Calculated properties

Calculations on the (0001) surface of Ag2Bi2Al2S3Cl8 (P-62c) (terminated by Cl over Al, from the bulk band edges) with r2SCAN+rVV10 yield an ionization potential of 6.89 eV.

With r²SCAN, we obtain for the (101) surface of BaGe2P2 (P4_2mc) (terminated by 2 Ge over Ge and BaP2, from the bulk band edges) an ionization potential of 4.43 eV.

With HSE, we obtain for the (100) surface of SrCa(O2)2 (C2/m) (terminated by O over O and SrCa, from the bulk band edges) an ionization potential of 5.51 eV.

Calculations on the (101) surface of ZnBe2Te3 (Cc) (terminated by Te over ZnBe2Te, from the bulk band edges) with r²SCAN yield an ionization potential of 5.37 eV.

Calculations on the (010) surface of BaRe2O8·H2O (P-1) (terminated by half a layer of O2H4 over O, from the bulk band edges) with HSE yield an ionization potential of 8.99 eV.

With r²SCAN, we obtain for the (100) surface of half-Heusler yttrium platinum antimonide (terminated by half a layer of Pt over YSb, from the bulk band edges) an ionization potential of 3.89 eV.

With HSE, we obtain for the (110) surface of Ca2Ta2O7 (C2/m) (ending in O over O and Ca, from the bulk band edges) an ionization potential of 8.24 eV.

Calculations on the (01-12) surface of Sc2(SO4)3 (R-3c) (ending in O over SO2, from the bulk band edges) with r²SCAN yield an ionization potential of 8.69 eV.

Calculations on the (010) surface of Cu2InAlSeS3 (P1) (ending in Se over In, from the bulk band edges) with r²SCAN yield an ionization potential of 5.26 eV.

With r²SCAN, we obtain for the (100) surface of CuGa2AsSe2 (I-4m2) (terminated by CuGa2AsSe2 over CuGa2AsSe2, from the bulk band edges) an ionization potential of 4.76 eV.

Calculations on the (10-2) surface of Na3GaS3 (P21/c) (ending in Na over Na, from the bulk band edges) with r²SCAN yield an ionization potential of 4.77 eV.

With HSE, we obtain for the (101) surface of ZnIn2SnAs4 (I-42m) (terminated by half a layer of Zn over As, from the bulk band edges) an ionization potential of 5.13 eV.

With r2SCAN+rVV10, we obtain for the (11-2) surface of C3H6N7NaO2 (C2/c) (terminated by half a layer of Na2H6 over CH2NO2, from the bulk band edges) an ionization potential of 6.56 eV.

With r²SCAN, we obtain for the (010) surface of open-framework silicon (Si24) (terminated by half a layer of Si over Si and Si, from the bulk band edges) an ionization potential of 4.62 eV. Experimentally, Si (phase not stated) has an ionisation energy of 5.1 eV (photoemission threshold).

Calculations on the (10-11) surface of ScCrN2 (R-3m) (terminated by half a layer of N over half a layer of Cr, half a layer of N and Sc, from the bulk band edges) with r²SCAN yield an ionization potential of 4.65 eV.

With HSE, we obtain for the (010) surface of Ca2ScTaO6 (P2_1/m) (terminated by 2 O over ScTa, from the bulk band edges) an ionization potential of 7.03 eV.

With HSE, we obtain for the (110) surface of Bi3TaO7 (C2221) (ending in half a plane of O over Bi, Bi, half a plane of O and O, from the bulk band edges) an ionization potential of 5.57 eV.

Calculations on the (001) surface of Cd2GeSiAs4 (I-4) (ending in half a plane of As over CdSi, from the bulk band edges) with r2SCAN+rVV10 yield an ionization potential of 5.28 eV.

Calculations on the (001) surface of CrPSe3 (P2_1/m) (terminated by PSe over 2 Se, from the bulk band edges) with r2SCAN+rVV10 yield an ionization potential of 5.05 eV.

Calculations on the (11-1) surface of palladium selenate (C2/c) (terminated by O (out of SeO2) over SeO (out of SeO2) and O, from the bulk band edges) with HSE yield an ionization potential of 8.19 eV.

Calculations on the (10-10) surface of lanthanum indate (P6_3/mmc) (terminated by InO2 over La2O2, from the bulk band edges) with r²SCAN yield an ionization potential of 5.93 eV.

Calculations on the (001) surface of SrCu2(BO3)2 (I4/mcm) (ending in half a plane of Sr over Cu2B2O6, from the bulk band edges) with HSE yield an ionization potential of 4.27 eV.

Calculations on the (110) surface of Ag2HgGeTeS3 (Cm) (terminated by half a layer of Hg over Te, from the bulk band edges) with HSE yield an ionization potential of 5.38 eV.

With r2SCAN+rVV10, we obtain for the (013) surface of NbIrS4 (Pmn2_1) (terminated by S over S, NbS (out of Nb2S), half a layer of S, S, IrS (out of IrS2), Nb, S and Ir2S2, from the bulk band edges) an ionization potential of 5.88 eV.

With HSE, we obtain for the (10-10) surface of Cs3W2Cl9 (P63/mmc) (ending in half a plane of CsCl over 2 Cl, CsW, Cl, 2 Cl, Cl, CsW, 2 Cl, CsCl and 2 Cl, from the bulk band edges) an ionization potential of 5.09 eV.

With HSE, we obtain for the (101) surface of Ba3Zr2Se7 (I4/mmm) (terminated by half a layer of Ba over Se, from the bulk band edges) an ionization potential of 4.57 eV.

Calculations on the (100) surface of Cs4B9S9 (P-1) (ending in Cs3S over S, from the bulk band edges) with HSE yield an ionization potential of 5.05 eV.

With r²SCAN, we obtain for the (001) surface of SRO (P2_1/m) (terminated by O over RuO, from the bulk band edges) an ionization potential of 4.80 eV.

With HSE, we obtain for the (120) surface of Gd2WO6 (P2_12_12_1) (terminated by half a layer of O over half a layer of O and O, from the bulk band edges) an ionization potential of 7.79 eV.

Calculations on the (0001) surface of Ba5Sb3 (P6_3/mcm) (terminated by half a layer of Ba over Ba3Sb3, from the bulk band edges) with HSE yield an ionization potential of 2.00 eV.

Calculations on the (100) surface of monoclinic scandia (terminated by half a layer of O over ScO, from the bulk band edges) with HSE yield an ionization potential of 7.81 eV.

Calculations on the (110) surface of AgCuInGaTe4 (I-4) (ending in CuInTe2 over Te, from the bulk band edges) with r2SCAN+rVV10 yield an ionization potential of 4.95 eV.